Calculated properties

MoCo2Zn2 in Cmmm
functional: DFT (r2SCAN)
logarithmic derivative of the magnetic moment with respect to volume: 1.73
inverse volume compressibility: 127 GPa